DFT results

crystal; case; theory; remark; result
aqueous reaction Si(NHSiH₃)(NH₂)₂-NHSiH₃ + OH⁻ (Si–N scission, SiN_x cluster model); 3 additional explicit water molecules, 1 M etchant, associative mechanism; LC-ωPBE-D3(BJ)/SMD//B3LYP-D4; "this method missed its lab check; ωB97M-V's Si-N barriers are far below those from measured etch rates"; "Gibbs energy of activation at 25 °C taken as the largest increase from the reactants or any preceding minimum 62.9 kJ mol⁻¹; per-bond log10 TST rate (rate in s⁻¹) for 1 M etchant at T = 25 °C 1.8"
oxidation of the Ge–H bond in the SiGe cluster model GeH(SiH₃)(OH)–H by HO₂⁻ in water; 3 additional H2O treated explicitly, etchant at 1 mol dm⁻³, oxidation in one elementary step as an alternative to the lowest route found; LC-ωPBE-D3(BJ)/SMD//B3LYP-D4; "this method missed its lab check; ωB97M-V's barriers for Ge and SiGe are far above those from measured etch rates"; Gibbs energy of activation at 25 °C taken as the largest increase from the reactants or any preceding minimum 159.3 kJ mol⁻¹
the aqueous cleavage of the Ga-P bond of Ga(OH)2(H2O)-PH2 (a cluster model of GaP) by water; no further explicit waters, etchant at 1 mol/L, hydrolysis; PBE0-D3(BJ)/SMD//B3LYP-D4; "this method missed its lab check; the metal has fewer neighbors than in many solids, so may react far more easily than its film; the metal may hold too few waters; ωB97M-V's barriers on metals are below measured ones"; "Gibbs energy of activation at 25 °C taken as the largest increase from the reactants or any preceding minimum 69.3 kJ mol⁻¹; log10(k_Eyring/s⁻¹) per bond at 25 °C in pure water 0.7"
the aqueous cleavage of the Si-Si bond of SiF-Si under the dimer of a nine-atom cage cut from Si(100) and capped with H (a cluster model of silicon) by water; 3 further explicit waters, in pure water, direct path with no adduct; ωB97M-V/C-PCM//B3LYP-D4; "this method missed its lab check; a structure keeps a stray imaginary mode; the vibrations don't confirm a saddle; a lower path may exist"; "Gibbs energy of activation at 25 °C taken as the largest increase from the reactants or any preceding minimum 109.5 kJ mol⁻¹; log10(k_Eyring/s⁻¹) per bond at 25 °C in pure water -6.4"